1. substitutional Ga on Ge or Si sites at the Ge/Si(110) interface, 1.59×10¹⁴ per cm²: r²SCAN energy relative to the main interface site (in place of Si, in the interior of Si) 0.47 eV, energy relative to the main interface site (in place of Si, in the fifth atomic layer of Si) 0.45 eV, energy relative to the main interface site (in place of Si, in the third atomic layer of Si) 0.39 eV, energy relative to the main interface site (in place of Si, in the second atomic layer of Si) 0.34 eV, energy relative to the main interface site (in place of Si, in the first atomic layer of Si) 0.23 eV, energy relative to the main interface site (in place of Ge, in the first atomic layer of Ge) 0.09 eV
2. CsHgF3(100) with a ZrSiS(001) overlayer: r2SCAN+rVV10 (remark: this method failed a lab check: work of separation) work of separation 1.23 J/m²
3. BeAu on Si(001): r2SCAN with HSE06 band edges (remark: this method failed its lab check) electron barrier 0.65 eV, hole barrier 0.46 eV
4. Sn in place of Ge or Si at the interface of Si0.5Ge0.5 on Si(111), 0.65×10¹⁴ per cm²: r²SCAN (remark: the alloy is an ordered stand-in) segregation energy (from the interior of Si) -0.03 eV, segregation energy (from the interior of Si0.5Ge0.5) -0.08 eV, shift of the band offsets (Si0.5Ge0.5 less Si) 0.00 eV
5. interface between Mo(110) and CaMoO4(112) (scheelite structure): r2SCAN+rVV10 (remark: this method failed a lab check: a work of adhesion's change between two substrates) work of separation 1.41 J/m², work of adhesion (at most twice the metal's surface energy) 1.41 J/m², contact angle 125 degrees
6. orthorhombic BiVO4(010) with a W5Si3(101) overlayer: r2SCAN+rVV10 (remark: this method failed a lab check: work of separation) work of separation 1.82 J/m²
7. monoclinic Ga2O3(100) with a Rb2Se(110) overlayer: r2SCAN+rVV10 with HSE06 band edges valence offset (film less substrate) 2.18 eV, conduction offset (film less substrate) 0.65 eV
8. TaSi2 on InAs(001): r²SCAN interface energy 1.48 J/m²